DFT results

Calculations on the reaction Ni(CH2CHCH2)2(g) + 3 Al(CH3)3(g) → NiAl(s) + 2 Al(CH2CHCH2)(CH3)2(g) + 5/4 C2H4(g) + 5/2 CH4(g) with r²SCAN+rVV10//rev-vdW-DF2 (remark: this method missed its lab check, putting depositions too far uphill) yield a reaction energy (electronic) of -2.59 eV, a free energy change of the reaction at 200 °C, 1 bar of each gas of -3.15 eV, a free energy change of the reaction at 300 °C, 1 bar of each gas of -3.27 eV and a free energy change of the reaction at 400 °C, 1 bar of each gas of -3.40 eV.
With optB88-vdW//rev-vdW-DF2, we obtain for WBr5(g) + 5 Zn(C2H5)2(g) → W(s) + 5 Zn(C2H5)Br(g) + 5 C2H4(g) + 5/2 H2(g) (remark: this method missed its lab check, putting depositions too far uphill) a reaction energy (electronic) of -0.36 eV, a free energy change of the reaction at 200 °C, 1 bar of each gas of -5.32 eV, a free energy change of the reaction at 300 °C, 1 bar of each gas of -6.20 eV and a free energy change of the reaction at 400 °C, 1 bar of each gas of -7.07 eV.
With RPBE//rev-vdW-DF2, we obtain for the reaction 3 MoO2Cl2(g) + (CH3)3CNH2(g) → MoN(s) + 2 MoOCl3(g) + 4 CO(g) + 11/2 H2(g) (remark: this method missed its lab check, putting depositions too far uphill) a reaction energy (electronic) of 8.85 eV, a free energy change of the reaction at 200 °C, 1 bar of each gas of 2.50 eV, a free energy change of the reaction at 300 °C, 1 bar of each gas of 1.46 eV and a free energy change of the reaction at 400 °C, 1 bar of each gas of 0.40 eV.
With RPBE//rev-vdW-DF2, we obtain for the reaction 5 Ni(CH2CHCH2)Cp(g) + 8 AlCl3(g) + 29/2 H2(g) → Ni5Al3(s) + 5 AlCp(g) + 5 C2H2(g) + 5 CH4(g) + 24 HCl(g) (remark: this method missed its lab check, putting depositions too far uphill) a reaction energy (electronic) of 24.40 eV, a free energy change of the reaction at 200 °C, 1 bar of each gas of 16.03 eV, a free energy change of the reaction at 300 °C, 1 bar of each gas of 14.30 eV and a free energy change of the reaction at 400 °C, 1 bar of each gas of 12.59 eV.
With optB88-vdW//rev-vdW-DF2, we obtain for the reaction Ni(iPr-dad)2(g) → Ni(s) + 8 C(s) + 2 N2(g) + 8 CH4(g) (iPr-dad: 1,4-diisopropyl-1,4-diazabutadiene) (remark: this method missed its lab check, putting depositions too far uphill) a reaction energy (electronic) of -4.61 eV, a free energy change of the reaction at 200 °C, 1 bar of each gas of -11.37 eV, a free energy change of the reaction at 300 °C, 1 bar of each gas of -12.62 eV and a free energy change of the reaction at 400 °C, 1 bar of each gas of -13.84 eV.
With RPBE//rev-vdW-DF2, we obtain for the reaction Ru(cymene)(chd)(g) + 5 CH3CH(CH3)OH(g) → Ru(s) + 5 CH3C(CH3)O(g) + 8 C2H4(g) (chd: 1,3-cyclohexadiene, cymene: p-cymene) (remark: this method missed its lab check, putting depositions too far uphill) a reaction energy (electronic) of 4.01 eV, a free energy change of the reaction at 200 °C, 1 bar of each gas of -2.96 eV, a free energy change of the reaction at 300 °C, 1 bar of each gas of -4.24 eV and a free energy change of the reaction at 400 °C, 1 bar of each gas of -5.50 eV.
With RPBE//rev-vdW-DF2, we obtain for the reaction IrCp(CO)2(g) + 15/7 AlH(CH3)2(g) → IrAl(s) + 8/7 AlCp(g) + 2 CO(g) + 25/7 CH4(g) (remark: this method missed its lab check, putting depositions too far uphill) a reaction energy (electronic) of -2.74 eV, a free energy change of the reaction at 200 °C, 1 bar of each gas of -4.23 eV, a free energy change of the reaction at 300 °C, 1 bar of each gas of -4.57 eV and a free energy change of the reaction at 400 °C, 1 bar of each gas of -4.88 eV.
With rev-vdW-DF2, we obtain for the reaction Zn(C2H5)2(g) + 1/3 [CuI]3(g) → Cu(s) + Zn(C2H5)I(g) + 1/2 C2H4(g) + 1/2 C2H6(g) (remark: this method missed its lab check, putting depositions too far uphill) a reaction energy (electronic) of -1.02 eV, a free energy change of the reaction at 200 °C, 1 bar of each gas of -1.42 eV, a free energy change of the reaction at 300 °C, 1 bar of each gas of -1.50 eV and a free energy change of the reaction at 400 °C, 1 bar of each gas of -1.57 eV.
With r²SCAN+rVV10//rev-vdW-DF2, we obtain for the reaction 4/3 ScSi(s) + SiCl4(g) → 4/3 ScCl3(s) + 7/3 Si(s) (remark: not checked against measurements) a reaction energy (electronic) of -4.02 eV, a free energy change of the reaction at 200 °C, 1 bar of each gas of -3.14 eV, a free energy change of the reaction at 300 °C, 1 bar of each gas of -2.97 eV and a free energy change of the reaction at 400 °C, 1 bar of each gas of -2.81 eV.
Calculations on the reaction Ni(iPr-dad)2(g) + 2 SiH2I2(g) → NiSi2(s) + 2 iPr-dad(g) + 2 H2(g) + 2 I2(g) (iPr-dad: 1,4-diisopropyl-1,4-diazabutadiene) with rev-vdW-DF2 (remark: this method missed its lab check, putting depositions too far uphill) yield a reaction energy (electronic) of 2.10 eV, a free energy change of the reaction at 200 °C, 1 bar of each gas of -0.04 eV, a free energy change of the reaction at 300 °C, 1 bar of each gas of -0.45 eV and a free energy change of the reaction at 400 °C, 1 bar of each gas of -0.86 eV.
Calculations on the reaction NiCp(NO)(g) + 5/2 H2(g) → Ni(s) + 5/2 C2H4(g) + NO(g) with optB88-vdW//rev-vdW-DF2 (remark: this method missed its lab check, putting depositions too far uphill) yield a reaction energy (electronic) of 0.76 eV, a free energy change of the reaction at 200 °C, 1 bar of each gas of 0.61 eV, a free energy change of the reaction at 300 °C, 1 bar of each gas of 0.52 eV and a free energy change of the reaction at 400 °C, 1 bar of each gas of 0.43 eV.
Calculations on the reaction Co(EtCp)2(g) + 2 SiH3CH3(g) → CoSi2(s) + 2 cyclo[C(CHCH3)CHCHCHCH](g) + 2/7 cyclo[C(CCH2)CHCHCHCH](g) + 43/7 H2(g) with rev-vdW-DF2 (remark: this method missed its lab check, putting depositions too far uphill) yield a reaction energy (electronic) of 2.65 eV, a free energy change of the reaction at 200 °C, 1 bar of each gas of -1.22 eV, a free energy change of the reaction at 300 °C, 1 bar of each gas of -1.87 eV and a free energy change of the reaction at 400 °C, 1 bar of each gas of -2.53 eV.
With optB88-vdW//rev-vdW-DF2, we obtain for the reaction 6 Ni(s) + B2H6(g) → 2 Ni3B(s) + 3 H2(g) (remark: not checked against measurements) a reaction energy (electronic) of -1.85 eV, a free energy change of the reaction at 200 °C, 1 bar of each gas of -3.25 eV, a free energy change of the reaction at 300 °C, 1 bar of each gas of -3.47 eV and a free energy change of the reaction at 400 °C, 1 bar of each gas of -3.70 eV.
With rev-vdW-DF2, we obtain for the reaction HfCpCl3(g) → 1/4 HfC(s) + 7/2 C(s) + 3/4 HfCl4(g) + 5/4 CH4(g) (remark: this method missed its lab check, putting depositions too far uphill) a reaction energy (electronic) of -1.41 eV, a free energy change of the reaction at 200 °C, 1 bar of each gas of -1.97 eV, a free energy change of the reaction at 300 °C, 1 bar of each gas of -2.07 eV and a free energy change of the reaction at 400 °C, 1 bar of each gas of -2.16 eV.
Calculations on the reaction MoF5(g) + 17/4 SiH4(g) → MoSi2(s) + 1/4 SiF4(g) + 2 SiF2(g) + 17/2 H2(g) with optB88-vdW//rev-vdW-DF2 (remark: this method missed its lab check, putting depositions too far uphill) yield a reaction energy (electronic) of -4.07 eV, a free energy change of the reaction at 200 °C, 1 bar of each gas of -7.23 eV, a free energy change of the reaction at 300 °C, 1 bar of each gas of -7.82 eV and a free energy change of the reaction at 400 °C, 1 bar of each gas of -8.43 eV.
With r²SCAN+rVV10//rev-vdW-DF2, we obtain for the reaction NiCp2(g) + 3 SiH2Cl2(g) → NiSi(s) + 2 CpH(g) + 2 SiHCl3(g) + H2(g) (remark: this method missed its lab check, putting depositions too far uphill) a reaction energy (electronic) of -1.77 eV, a free energy change of the reaction at 200 °C, 1 bar of each gas of -2.16 eV, a free energy change of the reaction at 300 °C, 1 bar of each gas of -2.25 eV and a free energy change of the reaction at 400 °C, 1 bar of each gas of -2.34 eV.
Calculations on the reaction 19/16 Mo5Si3(s) + MoCl5(g) → 37/16 Mo3Si(s) + 5/4 SiCl4(g) with rev-vdW-DF2 (remark: this method missed its lab check, putting depositions too far uphill) yield a reaction energy (electronic) of -2.27 eV, a free energy change of the reaction at 200 °C, 1 bar of each gas of -2.26 eV, a free energy change of the reaction at 300 °C, 1 bar of each gas of -2.26 eV and a free energy change of the reaction at 400 °C, 1 bar of each gas of -2.26 eV.
With optB88-vdW//rev-vdW-DF2, we obtain for the reaction 3 Hf(N(CH3)2)4(g) + 4 NH3(g) → Hf3N4(s) + 12 CH3NCH2(g) + 12 H2(g) (remark: this method missed its lab check, putting depositions too far uphill) a reaction energy (electronic) of 11.32 eV, a free energy change of the reaction at 200 °C, 1 bar of each gas of -2.38 eV, a free energy change of the reaction at 300 °C, 1 bar of each gas of -4.57 eV and a free energy change of the reaction at 400 °C, 1 bar of each gas of -6.78 eV.
Calculations on the reaction ZrCp2Cl2(g) + 6 SiH3Cl(g) → ZrSi2(s) + 2 CpH(g) + 4 SiCl2(g) + 8 H2(g) with rev-vdW-DF2 (remark: this method missed its lab check, putting depositions too far uphill) yield a reaction energy (electronic) of 6.76 eV, a free energy change of the reaction at 200 °C, 1 bar of each gas of 2.06 eV, a free energy change of the reaction at 300 °C, 1 bar of each gas of 1.17 eV and a free energy change of the reaction at 400 °C, 1 bar of each gas of 0.28 eV.
With RPBE//rev-vdW-DF2, we obtain for the reaction RhCp(CO)2(g) + 29/4 O2(g) → Rh(s) + 7 CO2(g) + 5/2 H2O(g) (remark: this method missed its lab check, putting depositions too far uphill) a reaction energy (electronic) of -30.69 eV, a free energy change of the reaction at 200 °C, 1 bar of each gas of -30.89 eV, a free energy change of the reaction at 300 °C, 1 bar of each gas of -30.98 eV and a free energy change of the reaction at 400 °C, 1 bar of each gas of -31.08 eV.
With optB88-vdW//rev-vdW-DF2, we obtain for the reaction TiCpCl3(g) + 7/2 SiH4(g) → TiSi2(s) + CpH(g) + 3/2 SiCl2(g) + 13/2 H2(g) (remark: this method missed its lab check, putting depositions too far uphill) a reaction energy (electronic) of 3.01 eV, a free energy change of the reaction at 200 °C, 1 bar of each gas of 0.21 eV, a free energy change of the reaction at 300 °C, 1 bar of each gas of -0.32 eV and a free energy change of the reaction at 400 °C, 1 bar of each gas of -0.86 eV.
Calculations on the reaction Ru(C6H6)(chd)(g) + 3 [AlH(CH3)2]2(g) → RuAl6(s) + 2 C6H6(g) + H2(g) + 6 CH3(g) + 6 CH4(g) (chd: 1,3-cyclohexadiene) with optB88-vdW//rev-vdW-DF2 (remark: this method missed its lab check, putting depositions too far uphill) yield a reaction energy (electronic) of 6.00 eV, a free energy change of the reaction at 200 °C, 1 bar of each gas of -0.89 eV, a free energy change of the reaction at 300 °C, 1 bar of each gas of -2.23 eV and a free energy change of the reaction at 400 °C, 1 bar of each gas of -3.55 eV.
With rev-vdW-DF2, we obtain for the reaction Ir(hfac)(CO)2(g) + 1/4 B2H6(g) → Ir(s) + 1/2 BH2OC(CF3)(CHC(CF3)(O))(g) + 1/2 Hhfac(g) + 2 CO(g) (Hhfac: hexafluoroacetylacetone (enol), hfac: hexafluoroacetylacetonate) (remark: this method missed its lab check, putting depositions too far uphill) a reaction energy (electronic) of 0.81 eV, a free energy change of the reaction at 200 °C, 1 bar of each gas of -0.54 eV, a free energy change of the reaction at 300 °C, 1 bar of each gas of -0.80 eV and a free energy change of the reaction at 400 °C, 1 bar of each gas of -1.06 eV.
With rev-vdW-DF2, we obtain for the deposition of one formula unit of solid TiN from one TiI4(g) and 4/3 NH3(g), releasing 1/6 N2(g) and 4 HI(g) (remark: this method missed its lab check, putting depositions too far uphill) a reaction energy (electronic) of 1.79 eV, a free energy change of the reaction at 200 °C, 1 bar of each gas of 0.28 eV, a free energy change of the reaction at 300 °C, 1 bar of each gas of 0.07 eV and a free energy change of the reaction at 400 °C, 1 bar of each gas of -0.14 eV.